Computed values

crystal	space group	case	theory	remark	result
gas-phase reaction BMe2(iPr) → BHMe2 + propene	-	-	ωB97M(2)//PBE0-D3(BJ)	the same calculation in ωB97M-V missed its lab check	single-step barrier height in enthalpy at 298 K 137.0 kJ mol⁻¹
wurtzite CoO(0001) with 5.7 bridging OH per nm² (a model of cobalt's native oxide) versus methylated amorphous SiO2 (a model of SiOCH), with 2.8 Si-CH3 and 1.4 OH per nm²	-	initial uptake of bis(ethylcyclopentadienyl)ruthenium after the inhibitor acetylacetone (enol) (100 Pa; a full layer wherever it stays), precursor at 10 Pa	transition-state theory on optB88-vdW//r²SCAN+rVV10 (no better than guessing on published processes)	r2SCAN+rVV10 missed its lab check on sticking probabilities; first steps on ideal surfaces, not a film's selectivity; one patch of a glass that a learned potential made; the slab may have a lower form; this approach missed its lab check on selectivity; this method nearly closes the oxide's gap; uptake on SiOCH may be too high; uptake on oxidised Co is rough	decimal log of the ratio of uptake rates on oxidized Co and on SiOCH at 250 °C -10.5; decimal log of the ratio of uptake rates on oxidized Co and on SiOCH at 350 °C -9.6
the gas-phase dissociative ionization e⁻ + Al(iPr)Cl2 → Al(iPr)Cl + Cl⁺ + 2 e⁻	-	-	PBE0-D3(BJ)//ωB97X-D3(BJ)	not checked against measurements	0 K thermochemical threshold energy 17.90 eV
reaction Ru(chd)(CO)3* → Ru(cyclo[CH2CHCHCHCHCH])(CO)3* + H* on Ru(0001) precovered with 10.1 O per nm²	-	1.59 nm² cell, chd: 1,3-cyclohexadiene	harmonic transition-state theory on rev-vdW-DF2	this method missed its lab check on clean surfaces' barriers	log₁₀ of the forward rate constant k_f (s⁻¹) at 200 °C 4.5; log₁₀ of the forward rate constant k_f (s⁻¹) at 300 °C 6.7; log₁₀ of the forward rate constant k_f (s⁻¹) at 400 °C 8.2; base-10 logarithm of the per-site reverse rate constant in s⁻¹ at 300 °C and unit coverages 4.7; log10 of the reactive uptake coefficient at 300 °C, excluding site blocking by the layer -2.0
O3 on the (111) surface of iridium	-	-	rev-vdW-DF2	this method missed its lab check on binding energies; some starts fell apart, so it may be short-lived	ΔG_ads (harmonic approximation, 200 °C, 10 Pa) -1.45 eV; ΔG_ads (harmonic approximation, 300 °C, 10 Pa) -1.21 eV; ΔG_ads (harmonic approximation, 400 °C, 10 Pa) -0.96 eV
cubic Si	Fd-3m	Na occupying an interstitial site at a (111) extrinsic fault, net charge +1 e	r²SCAN (VASP)	not checked against measurements	minimum segregation energy over sites in or beside the fault (negative for attraction) -0.724 eV
orthorhombic IrSi	Pnma	off-stoichiometric, +0.2 at.% Si	PBEsol + dilute-defect thermodynamics	the same calculation in r2SCAN missed its lab check on diffusion in compounds; the perfect crystal would probably distort at 0 K; the crystal distorts easily, so it may depend on the cell; may not be converged with the cell's size	effective diffusion activation energy, interstitial Si, c direction, 300 °C, including formation and migration contributions 1.89 eV
pseudomorphic Ru/Au(110)	-	3 ML coverage	r²SCAN+rVV10	two layers have merged into one denser, buckled layer	WF 4.77 eV; shortest interfacial bond length to substrate Au 2.76 Å; average Bader charge of the first-layer atoms 0.22 e; magnitude of the Hirshfeld spin population N↑ − N↓ per atom in the top layer 0.32 μB; d-band center (ε_d) of the topmost layer relative to E_F -1.53 eV
Cu(111) whose terrace holds 1.1 I atoms per nm²	-	etch step *CuI + *I → CuI2(g) (the Cu is an adatom, and takes I from the terrace), lateral cell area of 0.88 nm²	r²SCAN+rVV10	not checked against measurements	energy change of the surface reaction up to the adsorbed products, without desorption -0.17 eV
gaseous NiPr2⁻	-	singlet, anion of: diisopropylaminyl radical	ωB97X-D3(BJ)	-	smallest carbon-hydrogen bond distance 1.102 Å; r_max(C–H) 1.129 Å; shortest C–C bond 1.535 Å; maximum C-C bond length 1.554 Å; C-N bond distance 1.428 Å
CH3C(CH2)CH3* dissociation to CH3CCH3* + CH2* on Si-terminated WSi2(112) (tetragonal phase)	-	-	harmonic transition-state theory on rev-vdW-DF2	this method missed its lab check on barriers; the surface itself rearranges	base-10 logarithm of the per-site reverse rate constant in s⁻¹ at 300 °C and unit coverages 2.6
bare Mo(110) surface	-	C atom (bonded to 3 C and Ru; one of 2 alike) of intact adsorbed tricarbonyl(2,3-dimethylbutadiene)ruthenium, adsorbate coverage of 0.89 per nm²	r²SCAN ΔSCF on r²SCAN+rVV10 geometries	its lab check passed, but had no case like this; at best metastable, as a reacted form is lower; a charge-transfer final state, so the main line may lie higher	C 1s core-level binding energy (CLBE, Fermi-level reference, aligned to one measured peak) 284.92 eV
anatase phase of TiO2	-	film orientation: (112), biaxial strain: -2%, space group: C2/c, axes: ideal anatase cell with a ≤ b	PBEsol on r²SCAN+rVV10 geometries	not checked against measurements	average BEC of Ti along a 6.57 e; average Born dynamical charge of Ti along b 6.57 e; mean titanium Born dynamical charge along c 5.71 e; average BEC of O along a -3.29 e; average Born dynamical charge of O along b -3.29 e; mean oxygen Born dynamical charge along c -2.86 e
monoclinic InGaZnO4	P2/m	Cr_Ga defect, Ga and Zn ordered in rows, charge +2, spin 1/2, about Cs symmetry, nucleus: In with 6 O at 2.13 to 2.27 Å, 3.61 Å from the atom with the most spin, mean of 2 alike	HSE06	the isotropic part lacks core polarization	smallest-magnitude principal component of the indium-115 hyperfine interaction 15.5 MHz; indium-115 hyperfine tensor eigenvalue with the second-largest absolute value 15.8 MHz; largest-magnitude principal value of the ¹¹⁵In hyperfine tensor 23.1 MHz
Ge–H cleavage of GeH3-H by F⁻ (in water)	-	3 additional explicit water molecules, 1 M etchant, direct pathway without adduct formation	PBE0-D3(BJ)/SMD//B3LYP-D4	this method missed its lab check; the change with temperature is unreliable; ωB97M-V's barriers for Ge and SiGe are far above those from measured etch rates	log10 of the pseudo-first-order Eyring rate constant per bond in s⁻¹ at 80 °C and 1 mol/L etchant -12.2
hexagonal GaN	P63mc	(0001) I1 intrinsic stacking fault, 3% tensile strain normal to the plane, including the work done against the constant normal stress	PBEsol on r²SCAN geometries	-	fault-induced potential step ΔV (electron potential energy), crossing towards the cation face -0.062 eV
otherwise H-covered Si(001)-2×1	-	reaction SiHCl3(g) → SiHCl2* + Cl* (dissociative adsorption) at the two atoms of one dimer (bare Ge and bare Ge), 2.36 nm² cell	rev-vdW-DF2//r²SCAN+rVV10	r2SCAN+rVV10 missed its lab check on barriers	energy barrier measured from the adsorbed state 0.41 eV; TS energy vs. separated reactants 0.02 eV; reverse activation energy 1.50 eV; energetic span δE, max(E_j − E_i) with state j after state i 0.41 eV
ferroelectric orthorhombic HfO2	-	migration of the Zr interstitial, path: the lowest for long-range travel along one line, charge +4	r²SCAN	depends on the cell's size; a rival form or path lies close; it may have changed its form; not checked against measurements	diffusion barrier at +2% equibiaxial strain in the (001) plane 2.909 eV
aqueous cleavage of the Si-H bond of Si(BH3⁻)(SiH3)(OH)-H (a cluster model of silicon with boron) by water	-	3 further explicit waters, in pure water, an alternative to the lowest path found, dissociative path	DLPNO-CCSD(T)/CBS//B3LYP-D4 plus ωB97M-V/SMD solvation	this method missed its lab check; rough, as a constrained structure stands in for a saddle	ΔG‡(25 °C, largest rise from reactants or any earlier minimum) 163.7 kJ mol⁻¹
Al	Fm-3m	cleavage through a sheet of Pt on Al sites in the (111) plane, 3.63 Pt per nm² or 1 per 4 primitive cells of the plane, neutral cell, cut between atomic planes 2.30 Å apart	PBEsol on rescaled r²SCAN geometries	the same calculation in r2SCAN missed its lab check	change in relaxed cleavage energy per platinum atom (energy of segregation from the crystal to the cleaved surface, negative means embrittlement) 0.07 eV; relative change in relaxed work of separation with respect to the pure crystal 1.9 %
N-vacancy defect near the interface between SiO2 and GaN(1-100)	-	0.5 Å into the GaN from interface 1, total charge +1, reaction: the N vacancy + H2 → 2 H on its cations	HISS	one path at one site in one model; may include a change elsewhere in the stack; the reactants have a lower arrangement; the start differs between HSE06 and r2SCAN; not checked against measurements	forward reaction barrier 0.39 eV; ΔE = E_final − E_initial -1.34 eV
clean (100)-oriented MgO surface	-	surface Mg atom (bonded to 5 O, and to Cl of the adsorbate; 0.1 Å above the adsorbate-free surface's top heavy atom; one of 3 alike) beside intact adsorbed BCl3, adsorbate coverage of 0.71 per nm²	HSE06 ΔSCF on r²SCAN+rVV10 geometries	its lab check passed, but had no case like this; its calibration, in a metal, may not carry over; a bond of the surface opens	Mg 2p3/2 BE (vs. E_vac of the adsorbate-free surface, one-point calibration to experiment) 54.12 eV
cubic AlSb	F-43m	Tl_Al at the (111) intrinsic stacking fault, net charge 0 e	PBEsol on rescaled r²SCAN geometries (VASP)	not checked against measurements	segregation energy at the site closest to the fault plane (negative = bound) -0.010 eV
non-crystalline In–Ga–Zn oxide with [In]:[Ga]:[Zn] = 10:1:1	-	O atom (bonded to 3 In at 2.05 to 2.15 Å), melt-quench model no. 2, without defects	r²SCAN with semicore states	such values missed their lab check; a learned potential made the glass	¹⁷O QCC (C_Q) 4.83 MHz
ZB GaAs	-	N_As-Vac_As pair, charge +1, atom: As with 4 Ga at 2.45 to 2.51 Å, 3.9 Å from the defect	r²SCAN	-	QTAIM atomic charge of As in the ground state -0.66 e; defect-induced change in the Bader charge on arsenic 0.01 e
wurtzite AlN	P63mc	vacancy of Al next to interstitial H, charge 0, Cs symmetry, local vibrational mode: the 3rd highest of 3, a bend or wag of H across its bond to N	r²SCAN	the ground state's spin is unsure	fractional contribution of the defect's hydrogen atom to the kinetic energy of the mode 0.83; squared amplitude of the normalised mass-weighted eigenvector on one N atom at a distance of 1.03 Å from the defect H 0.11; angle between the c axis and the displacement of the defect H atom 27 °
fluorosilicate glass (SiOF) with 7 atomic percent fluorine (model composition Si36F8O68)	-	reaction Si-O + HCl → Si-Cl + H-O of one molecule with one Si-O bond, at one 1.62 Å bond picked for a low product, with the attacked Si bonded to 1 F and 3 O, and the leaving O to 2 Si at an angle of 135° to the bond, with the molecule beside it, before it reacts	r²SCAN+rVV10	the glass is a bond-switching model	distance between the attacked Si and the leaving O 1.62 Å; separation between the Si under attack and the incoming molecule's Cl 4.01 Å; Cl(molecule)–H(transferred) distance 1.28 Å; O···H distance (leaving atom to transferred atom) 5.79 Å
monoclinic HfO2(001) on amorphous SiO2	-	model's 2 O atoms bonded to two Si and one Hf in the amorphous SiO2 in a stack	PBEsol on HSE06 geometries	atoms' shifts narrowly missed their lab check; one small model of the interface; includes this model's interface dipole	mean initial-state O 1s binding-energy shift (relative to the mean line inside the monoclinic HfO2) 1.11 eV; lowest initial-state O 1s binding-energy shift (relative to the mean line inside the monoclinic HfO2) 1.03 eV; highest initial-state O 1s binding-energy shift (relative to the mean line inside the monoclinic HfO2) 1.18 eV
initially bare (-111)-oriented monoclinic ZrO2 with 5.3 × 10¹⁴ S atoms/cm² incorporated in place of O	-	lateral cell area of 1.33 nm²	RPBE//r²SCAN+rVV10	-	vacuum level shift relative to the unmodified surface, referenced to the electrostatic potential deep in the slab 1.35 eV
gas-phase dissociation MoMe(CO)3 → Mo(CO)3 + CH3	-	-	B2GP-PLYP-D3(BJ)//ωB97X-D3(BJ)	not checked against measurements	ΔE_diss(0 K) 1.53 eV
reaction GeCl2I(g) → GeCl2(g) + I(g)	-	-	B2GP-PLYP-D3(BJ)//ωB97X-D3(BJ)	not checked against measurements	ΔE_diss(0 K) 0.83 eV
gaseous VCp	-	name: (cyclopentadienyl)vanadium	PBE0-D3(BJ)//ωB97X-D3(BJ)	not checked against measurements	vertical electron affinity EA_v 0.12 eV